Calculated properties

ordered Ba0.25Sr0.25Ca0.5F2 (space group P2/m, #10) by DFT-PBEsol -> energy of mixing from BaCaF4 and SrCaF4 in the R-3m structure 5.714 meV/atom